Calculated properties

Formula  Space group  Method  Result
tetragonal platinum  I4/mmm, no. 139  DFT-r2SCAN  elastic constant (C11) 291 GPa; elastic constant (C12) 271 GPa; elastic constant (C13) 194 GPa; elastic constant (C33) 518 GPa; elastic constant (C44) 107 GPa; elastic constant (C66) 151 GPa
Ca3BrCl5  Cmmm  r²SCAN+rVV10  electrons per atom (filled shells, Br 4p) 5.8; band centre from the valence band top (filled shells, Br 4p) -0.85 eV; electrons per atom (filled shells, Cl 3p) 5.8; band centre from the valence band top (filled shells, Cl 3p) -1.59 eV
rhombohedral NbSeI  R3m, no. 160  r²SCAN+rVV10  net spin moment (with spin-orbit coupling) 0.50 μB per formula unit
Cu3Ru4O12  Im-3  DFT-r2SCAN  formation energy -1.02 eV/atom
Ba2Au4GaSn3  P-4m2  DFT-r2SCAN  reflectance (450 nm) 49 %; reflectance (550 nm) 55 %; reflectance (633 nm) 57 %; reflectance (650 nm) 57 %
tetragonal HfZrPd  I4mm, no. 107  DFT-r2SCAN  elastic constant (C11) 223 GPa; elastic constant (C12) 86.3 GPa; elastic constant (C13) 114 GPa; elastic constant (C33) 154 GPa; elastic constant (C44) 67.3 GPa; elastic constant (C66) 52.7 GPa
tetragonal TiMnIrGa  I-4m2, no. 119  DFT-r2SCAN  mean Bader charge (Ti) 1.38 e; mean Bader charge (Mn) 0.41 e; mean Bader charge (Ir) -1.88 e; mean Bader charge (Ga) 0.09 e
manganocolumbite (manganese(II) niobate)  -  r²SCAN+U shifted to the HSE06 gap  onset of direct absorption at 1 per μm 3.69 eV; calculated onset above band gap 0.04 eV; onset of direct absorption at 10 per μm 3.77 eV; direct absorption at 589 nm 0.00 per μm; efficiency of an ideal solar cell 0.5 μm thick by direct absorption 0.6 %